Simulation summary

With LAK on r²SCAN geometries, we obtain for an O atom (bonded to 2 Ga and 2 Zn; 3.03 Å from the defect) at an O vacancy (charge 0; the missing O was bonded to 2 Ga and 1 Zn; nearest metals Ga at 1.5 Å, Ga at 1.6 Å, Zn at 2.0 Å, Zn at 2.7 Å and Zn at 3.6 Å) in Ga-Zn-O in the amorphous phase (Ga:Zn at. ratio 1:2) (remark: such values missed their lab check; a learned potential made the glass; the sign means little, as η is near 1) a C_Q (e²qQ/h) of ¹⁷O of 2.56 MHz.

Calculations on an O atom (bonded to 1 Ga and 3 Zn; 3.39 Å from the defect) at an O vacancy (charge +2; the missing O was bonded to 1 Ga and 2 Zn; nearest metals Zn at 2.4 Å, Zn at 2.5 Å, Ga at 2.7 Å, In at 2.9 Å and Ga at 3.4 Å) in amorphous In-Ga-Zn-O (In:Ga:Zn = 5:1:3) with r²SCAN (remark: such values missed their lab check; a learned potential made the glass; the sign means little, as η is near 1) yield a C_Q (e²qQ/h) of ¹⁷O of -1.82 MHz and an EFG tensor asymmetry of 0.99.